Simulation summary

## MoReS2Se2 (P3m1)
PBE+D3(BJ) results
volume: 18 Å³/atom

## SnMoSe2Te2 (P-6m2)
optB88-vdW results
volume: 27 Å³/atom

## B2 MgAg, under 4 GPa
PBEsol+D3(BJ) results
density of states within about 0.2 eV of the Fermi level: 0.256 states/eV per atom
mean Fermi velocity: 13.50 10⁵ m/s

## BaGa2As2 (P21/c), -4.5% biaxial strain in the (010) plane, other dimensions held
HSE06@PBE results
theoretical smallest direct gap: 1.826 eV